Computed values

formula  case  functional  remark  isotropic hyperfine constant a(²⁵Mg) [MHz]  ²⁵Mg axial hyperfine parameter b (A∥ = a + 2b) [MHz]
magnesia (MgO)  N–H defect pair (N_O–Hᵢ), charge -1, spin 1/2, about Cs symmetry, nucleus: Mg with 1 H at 1.87 Å and 6 O at 2.07 to 2.19 Å, 1.87 Å from the atom with the most spin  r2SCAN on HSE06 geometries  this charge is never the stable one; the isotropic part lacks core polarization  1.70  -0.69